Simulation summary

Within r²SCANh, GeSi7 (space group P3m1) (-1.5% biaxial strain in the (10-10) plane) is found to have a calculated direct band gap of 1.486 eV. PbSnSi2O8 (space group Cmmm, No. 65) was studied in HSEsol, where its calculated direct band gap equals 2.710 eV. BSe (space group P-3m1) was studied in rev-vdW-DF2, where its calculated direct band gap equals 2.942 eV. Within hybrid DFT (HSE06), Al2In2PAs3 (space group R3m, No. 160) (+2.25% shear deformation between [1-100] and [11-20]) is found to have a calculated direct band gap of 1.420 eV, an E_strain of 1.623 meV/atom and a shearing stress of 0.926 GPa. ZnAg2SiS4 (space group I-4, No. 82) ([110] axis strained uniaxially by +1.6%) was studied in DFT-PBEsol, where its calculated direct band gap equals 1.655 eV. Experiment gives unstrained ZnAg2SiS4 (monoclinic, Pc) a band gap of 3.28 eV (direct). Within hybrid DFT (HSE06), ScLiTe2 (space group R-3m, No. 166) is found to have a calculated direct band gap of 2.093 eV. orthorhombic SiS2 (space group Ibam) was studied in DD-r²SCANH, where its calculated direct band gap equals 5.243 eV. Cd3Zn2S4Te (space group R3m) was studied in r²SCAN0, where its calculated direct band gap equals 2.092 eV.